At the r²SCAN+U level, NaMnF4 (I41md) shows a density of 3.26 g/cm³ and an energy above competing phases of 19 meV/atom.
At the r²SCAN+U level, the barium cobalt oxide Ba11Co4O20 (P422) shows a density of 5.47 g/cm³, an energy above competing phases of 82 meV/atom and a states at Fermi level of 0.36 per eV per atom.
At the r2SCAN meta-GGA level, MgZn2S3 (Imm2) shows a density of 3.38 g/cm³, an energy above competing phases of 21 meV/atom and a cohesive energy of 3.45 eV/atom.
According to r2SCAN meta-GGA, the rhenium manganese silicide ReMnSi (P-3m1) has a density of 11.47 g/cm³, an energy above competing phases of 69 meV/atom, a cohesive energy of 5.38 eV/atom and a states at Fermi level of 0.38 per eV per atom.
According to r²SCAN+D4, H3PO (R3m) has a density of 1.46 g/cm³ and an energy above competing phases of 130 meV/atom.
When LiZnN (antifluorite type, F-43m) is measured, the density is 4.61 g/cm³. According to r2SCAN meta-GGA, lithium zinc nitride (P63/mmc) has a density of 4.40 g/cm³ and an energy above competing phases of 181 meV/atom.
At the r2SCAN meta-GGA level, the K-Mg-Pb compound K2MgPb (Cmcm) shows a density of 3.22 g/cm³ and a cohesive energy of 1.80 eV/atom.
At the DFT (PBE) level, Mn7O12 (P-1) shows a density of 4.80 g/cm³, an energy above competing phases of 4 meV/atom, a cohesive energy of 5.08 eV/atom and a states at Fermi level of 0.08 per eV per atom.
At the r²SCAN+U level, the silver manganese oxide Ag2Mn3O8 (C2/m) shows a density of 5.77 g/cm³, an energy above competing phases of 36 meV/atom and a states at Fermi level of 0.21 per eV per atom.
According to r2SCAN meta-GGA, the copper iron sulfide Cu2Fe4S7 (C2) has a density of 3.84 g/cm³, an energy above competing phases of 18 meV/atom and a cohesive energy of 4.15 eV/atom.
In experiments on GeP (tetragonal high-pressure phase (distorted NaCl), quenched, I4mm), the density is 4.9 g/cm³ (X-ray density). At the r²SCAN+D4 level, germanium monophosphide (I4mm) shows a density of 4.84 g/cm³, an energy above competing phases of 121 meV/atom and a states at Fermi level of 0.27 per eV per atom.
At the r²SCAN+U level, the calcium copper manganese oxide CaCuMn2O6 (Cmmm) shows a density of 4.99 g/cm³ and an energy above competing phases of 40 meV/atom.
According to r2SCAN meta-GGA, WCrPt2 (Pmm2) has a density of 17.39 g/cm³, a cohesive energy of 5.97 eV/atom and a states at Fermi level of 0.89 per eV per atom.
At the r2SCAN meta-GGA level, the copper manganese oxide CuMnO3 (Imm2) shows a density of 6.01 g/cm³, an energy above competing phases of 81 meV/atom and a cohesive energy of 4.56 eV/atom.
At the r²SCAN+U level, Mn6WO12 (R-3) shows a density of 5.67 g/cm³ and an energy above competing phases of 67 meV/atom.
According to r2SCAN meta-GGA, the magnesium manganese fluoride MgMnF4 (I41md) has a density of 3.60 g/cm³ and a cohesive energy of 4.76 eV/atom.
At the r2SCAN meta-GGA level, the lithium magnesium zirconium oxide Li2MgZrO4 (P2/c) shows a density of 4.01 g/cm³, an energy above competing phases of 7 meV/atom and a cohesive energy of 5.69 eV/atom.
According to r²SCAN+rVV10, the tantalum mercury selenide Ta8HgSe (P4/nmm) (NSP calculation) has a density of 15.61 g/cm³, a cohesive energy of 7.12 eV/atom and a states at Fermi level of 0.823 per eV per atom.
According to r2SCAN meta-GGA, U3P2S4 (Pmmn) has a density of 8.18 g/cm³, an energy above competing phases of 8 meV/atom, a cohesive energy of 5.48 eV/atom and a states at Fermi level of 0.57 per eV per atom.
According to r²SCAN+rVV10, Ba2OTe (I4/mcm) has a density of 5.63 g/cm³, an energy above competing phases of 204 meV/atom and a cohesive energy of 4.77 eV/atom.
At the r²SCAN+U level, the niobium vanadium fluoride NbVF6 (P312) shows a density of 4.03 g/cm³ and an energy above competing phases of 11 meV/atom.
According to DFT (PBE), the sodium indium telluride NaInTe2 (R-3m) has a density of 5.23 g/cm³, a cohesive energy of 2.59 eV/atom and a states at Fermi level of 0.07 per eV per atom.
In the lab, Cu2MnSnS4 (I-42m) shows a density of 4.38 g/cm³ (tetragonal). At the r2SCAN meta-GGA level, stannite Cu2MnSnS4 (I-42m) shows a density of 4.38 g/cm³, an energy above competing phases of 8 meV/atom and a cohesive energy of 3.86 eV/atom.
At the DFT (PBEsol) level, MnPt2(CN)4 (P-1) shows a density of 6.84 g/cm³ and a states at Fermi level of 0.17 per eV per atom.